Relaxed structures from a DFT study of CH2CCHCO adsorbed on Al/Ru-terminated RuAl(110)

They can include metastable forms and reference structures, such as a clean host or a free molecule. Learned potentials proposed many of the starting structures, and made any amorphous part.

A slab (Al32C4H3ORu32), relaxed in rev-vdW-DF2 with the first 32 atoms held:
72
Lattice="10.3674 0 0 -3.4558 9.7744 0 0 0 22.5" pbc="T T F"
Ru 0.864 1.222 6
Al 3.456 1.222 6
Ru 6.048 1.222 6
Al 8.639 1.222 6
Al 0 3.665 6
Ru 2.592 3.665 6
Al 5.184 3.665 6
Ru 7.776 3.665 6
Ru -0.864 6.109 6
Al 1.728 6.109 6
Ru 4.32 6.109 6
Al 6.912 6.109 6
Al -1.728 8.553 6
Ru 0.864 8.553 6
Al 3.456 8.553 6
Ru 6.048 8.553 6
Al 0 0 8.116
Ru 2.592 0 8.116
Al 5.184 0 8.116
Ru 7.776 0 8.116
Ru -0.864 2.444 8.116
Al 1.728 2.444 8.116
Ru 4.32 2.444 8.116
Al 6.912 2.444 8.116
Al -1.728 4.887 8.116
Ru 0.864 4.887 8.116
Al 3.456 4.887 8.116
Ru 6.048 4.887 8.116
Ru -2.592 7.331 8.116
Al 0 7.331 8.116
Ru 2.592 7.331 8.116
Al 5.184 7.331 8.116
Ru 0.844 1.241 10.232
Al 3.436 1.184 10.235
Ru 6.024 1.233 10.211
Al 8.616 1.2 10.218
Ru 7.803 3.641 10.215
Ru 2.628 3.673 10.178
Al 5.214 3.692 10.201
Ru -0.864 6.12 10.21
Al 1.717 6.086 10.208
Ru 4.307 6.122 10.205
Al 6.903 6.084 10.205
Ru 0.875 8.54 10.227
Ru 6.057 8.531 10.192
Al -1.71 8.589 10.242
Al 3.462 8.569 10.221
Al 0.005 3.673 10.261
Al 1.857 2.511 12.2
Al 6.952 2.444 12.344
Ru 4.399 2.472 12.265
Al 3.46 4.896 12.335
Ru 6.043 4.888 12.32
Al 8.61 4.916 12.269
Al -0.041 7.328 12.343
Ru 2.553 7.301 12.279
Al 5.139 7.333 12.343
Ru 7.721 7.327 12.269
Al 1.702 9.764 12.34
Ru 4.286 9.766 12.324
Al 6.836 9.767 12.276
Ru 2.497 0.069 12.476
Ru 9.489 2.457 12.463
Ru 0.871 4.855 12.475
C 0.356 3.295 13.845
C 1.512 0.969 14.008
C 0.463 1.937 14.347
C 0.293 4.548 14.551
O 2.059 0.178 14.797
H -0.678 4.961 14.841
H 1.076 4.74 15.295
H 0.055 1.782 15.355

A slab (Al32C4H3ORu32), relaxed in rev-vdW-DF2 with the first 32 atoms held:
72
Lattice="10.3674 0 0 -3.4558 9.7744 0 0 0 22.5" pbc="T T F"
Ru 0.864 1.222 6
Al 3.456 1.222 6
Ru 6.048 1.222 6
Al 8.639 1.222 6
Al 0 3.665 6
Ru 2.592 3.665 6
Al 5.184 3.665 6
Ru 7.776 3.665 6
Ru -0.864 6.109 6
Al 1.728 6.109 6
Ru 4.32 6.109 6
Al 6.912 6.109 6
Al -1.728 8.553 6
Ru 0.864 8.553 6
Al 3.456 8.553 6
Ru 6.048 8.553 6
Al 0 0 8.116
Ru 2.592 0 8.116
Al 5.184 0 8.116
Ru 7.776 0 8.116
Ru -0.864 2.444 8.116
Al 1.728 2.444 8.116
Ru 4.32 2.444 8.116
Al 6.912 2.444 8.116
Al -1.728 4.887 8.116
Ru 0.864 4.887 8.116
Al 3.456 4.887 8.116
Ru 6.048 4.887 8.116
Ru -2.592 7.331 8.116
Al 0 7.331 8.116
Ru 2.592 7.331 8.116
Al 5.184 7.331 8.116
Ru 0.843 1.222 10.205
Al 3.425 1.196 10.166
Ru 6.027 1.226 10.216
Al 8.642 1.207 10.225
Al 0.004 3.651 10.211
Al 5.204 3.683 10.248
Ru 7.784 3.659 10.218
Ru -0.853 6.132 10.176
Al 1.729 6.107 10.2
Al 6.905 6.102 10.219
Ru 0.881 8.55 10.209
Ru 6.056 8.543 10.213
Al -1.719 8.568 10.223
Al 3.474 8.561 10.194
Ru 2.62 3.665 10.262
Ru 4.313 6.095 10.26
Al -1.735 4.947 12.246
Ru 2.621 0.086 12.305
Al 6.979 2.339 12.278
Al 1.684 2.466 12.291
Ru 0.773 4.961 12.262
Al 5.202 7.283 12.344
Ru -2.58 7.356 12.293
Ru 2.554 7.403 12.277
Ru 4.331 9.698 12.306
Al -3.437 9.771 12.344
Al 5.192 0.037 12.36
Ru -0.831 2.426 12.378
Ru 4.367 2.432 12.366
Al 3.317 4.989 12.404
Al -0.031 7.4 12.354
Ru 6.115 4.824 12.463
C 4.717 3.784 13.834
H -1.111 3.255 13.991
C 7.102 3.813 13.954
O 3.482 4.222 14.125
C 8.136 2.906 14.185
C 5.872 4.157 14.581
H 8.088 2.278 15.082
H 5.793 4.776 15.481

A slab (Al32C4H3ORu32), relaxed in rev-vdW-DF2 with the first 32 atoms held:
72
Lattice="10.3674 0 0 -3.4558 9.7744 0 0 0 22.5" pbc="T T F"
Ru 0.864 1.222 6
Al 3.456 1.222 6
Ru 6.048 1.222 6
Al 8.639 1.222 6
Al 0 3.665 6
Ru 2.592 3.665 6
Al 5.184 3.665 6
Ru 7.776 3.665 6
Ru -0.864 6.109 6
Al 1.728 6.109 6
Ru 4.32 6.109 6
Al 6.912 6.109 6
Al -1.728 8.553 6
Ru 0.864 8.553 6
Al 3.456 8.553 6
Ru 6.048 8.553 6
Al 0 0 8.116
Ru 2.592 0 8.116
Al 5.184 0 8.116
Ru 7.776 0 8.116
Ru -0.864 2.444 8.116
Al 1.728 2.444 8.116
Ru 4.32 2.444 8.116
Al 6.912 2.444 8.116
Al -1.728 4.887 8.116
Ru 0.864 4.887 8.116
Al 3.456 4.887 8.116
Ru 6.048 4.887 8.116
Ru -2.592 7.331 8.116
Al 0 7.331 8.116
Ru 2.592 7.331 8.116
Al 5.184 7.331 8.116
Ru 0.855 1.229 10.224
Al 3.469 1.211 10.187
Ru 6.053 1.219 10.209
Al 8.642 1.218 10.216
Al -0.016 3.632 10.208
Ru 2.601 3.65 10.227
Al 5.189 3.667 10.216
Ru 7.779 3.658 10.211
Al 1.75 6.117 10.168
Ru 4.324 6.114 10.201
Al 6.914 6.102 10.184
Ru 6.05 8.549 10.204
Al -1.725 8.558 10.211
Al 3.465 8.564 10.22
Ru -0.852 6.125 10.285
Ru 0.863 8.538 10.251
Ru 7.796 0.035 12.309
Ru 2.611 0.059 12.273
Ru 4.287 2.429 12.293
Al 1.682 2.473 12.334
Al 6.865 2.476 12.313
Al 8.631 4.816 12.327
Ru 0.849 4.946 12.254
Al 3.483 4.879 12.329
Ru 6.059 4.933 12.29
Ru 2.583 7.31 12.266
Ru 7.71 7.309 12.271
Al 5.133 7.366 12.336
Al -3.423 9.747 12.338
Al 5.22 0.003 12.356
Ru 9.494 2.39 12.554
Al -0.049 7.431 12.572
C 0.051 5.47 14.013
O -0.017 6.737 14.345
C -0.755 3.24 14.373
C 9.101 1.967 14.696
C -0.383 4.439 14.918
H 8.059 1.858 15.017
H 9.771 1.229 15.148
H -0.481 4.655 15.99

A slab (Al32C4H3ORu32), relaxed in rev-vdW-DF2 with the first 32 atoms held:
72
Lattice="10.3674 0 0 -3.4558 9.7744 0 0 0 22.5" pbc="T T F"
Ru 0.864 1.222 6
Al 3.456 1.222 6
Ru 6.048 1.222 6
Al 8.639 1.222 6
Al 0 3.665 6
Ru 2.592 3.665 6
Al 5.184 3.665 6
Ru 7.776 3.665 6
Ru -0.864 6.109 6
Al 1.728 6.109 6
Ru 4.32 6.109 6
Al 6.912 6.109 6
Al -1.728 8.553 6
Ru 0.864 8.553 6
Al 3.456 8.553 6
Ru 6.048 8.553 6
Al 0 0 8.116
Ru 2.592 0 8.116
Al 5.184 0 8.116
Ru 7.776 0 8.116
Ru -0.864 2.444 8.116
Al 1.728 2.444 8.116
Ru 4.32 2.444 8.116
Al 6.912 2.444 8.116
Al -1.728 4.887 8.116
Ru 0.864 4.887 8.116
Al 3.456 4.887 8.116
Ru 6.048 4.887 8.116
Ru -2.592 7.331 8.116
Al 0 7.331 8.116
Ru 2.592 7.331 8.116
Al 5.184 7.331 8.116
Ru 0.859 1.224 10.217
Al 3.433 1.203 10.232
Ru 6.051 1.242 10.191
Al 8.633 1.223 10.2
Al 0.001 3.664 10.203
Ru 2.598 3.669 10.22
Al 5.186 3.682 10.2
Ru 7.78 3.657 10.208
Ru -0.875 6.106 10.201
Al 1.73 6.11 10.239
Ru 4.298 6.119 10.205
Al 6.897 6.089 10.195
Ru 0.861 8.532 10.245
Al -1.717 8.579 10.211
Ru 6.057 8.56 10.212
Al 3.456 8.573 10.27
Al 5.228 0.143 12.243
Al 5.232 7.264 12.249
Ru 7.77 7.309 12.236
Al 1.726 2.367 12.345
Al 6.919 2.421 12.344
Ru 9.503 2.43 12.293
Ru 4.299 2.521 12.274
Ru 0.879 4.804 12.297
Ru 6.062 4.848 12.31
Al -1.72 4.862 12.331
Al 6.911 9.768 12.337
Al 3.441 4.948 12.365
Al 0.027 7.16 12.363
Ru -0.907 9.7 12.389
Ru 7.824 0.014 12.471
Ru 2.679 7.391 12.486
C 1.282 8.631 13.72
O -0.021 8.246 13.907
C 3.639 8.616 14.012
H 5.766 8.309 14.55
C 4.918 9.005 14.496
C 2.362 8.331 14.575
H 4.933 9.743 15.307
H 2.253 7.82 15.539

A slab (Al32C4H3ORu32), relaxed in rev-vdW-DF2 with the first 32 atoms held:
72
Lattice="10.3674 0 0 -3.4558 9.7744 0 0 0 22.5" pbc="T T F"
Ru 0.864 1.222 6
Al 3.456 1.222 6
Ru 6.048 1.222 6
Al 8.639 1.222 6
Al 0 3.665 6
Ru 2.592 3.665 6
Al 5.184 3.665 6
Ru 7.776 3.665 6
Ru -0.864 6.109 6
Al 1.728 6.109 6
Ru 4.32 6.109 6
Al 6.912 6.109 6
Al -1.728 8.553 6
Ru 0.864 8.553 6
Al 3.456 8.553 6
Ru 6.048 8.553 6
Al 0 0 8.116
Ru 2.592 0 8.116
Al 5.184 0 8.116
Ru 7.776 0 8.116
Ru -0.864 2.444 8.116
Al 1.728 2.444 8.116
Ru 4.32 2.444 8.116
Al 6.912 2.444 8.116
Al -1.728 4.887 8.116
Ru 0.864 4.887 8.116
Al 3.456 4.887 8.116
Ru 6.048 4.887 8.116
Ru -2.592 7.331 8.116
Al 0 7.331 8.116
Ru 2.592 7.331 8.116
Al 5.184 7.331 8.116
Ru 0.865 1.223 10.198
Al 3.457 1.218 10.203
Ru 6.048 1.222 10.204
Al 8.638 1.23 10.2
Al 0.014 3.681 10.232
Ru 2.601 3.659 10.224
Al 5.187 3.665 10.203
Ru 7.777 3.667 10.213
Ru -0.873 6.116 10.238
Al 1.718 6.091 10.232
Ru 4.319 6.107 10.198
Al 6.918 6.127 10.237
Al -1.743 8.54 10.237
Ru 0.863 8.551 10.213
Al 3.447 8.551 10.2
Ru 6.031 8.564 10.222
Al 0.032 0.003 12.311
Ru 2.63 0.027 12.29
Al 5.196 0.004 12.345
Al 1.715 2.437 12.326
Ru 4.333 2.433 12.29
Al 6.911 2.431 12.345
Ru 9.479 2.396 12.285
Ru 6.035 4.844 12.29
Al -1.703 4.867 12.333
Al 3.458 4.901 12.326
Al 0.028 7.313 12.332
Al 5.191 7.301 12.311
Ru 2.628 7.368 12.286
Ru 4.325 9.772 12.284
Ru -2.553 7.304 12.438
Ru 0.884 4.872 12.471
C 0.108 5.423 14.249
C -1.875 6.829 14.263
C 1.225 4.622 14.614
O 7.545 7.499 14.718
C -0.857 6.109 14.948
H 1.035 3.631 15.043
H 2.103 5.116 15.044
H -0.869 6.117 16.043
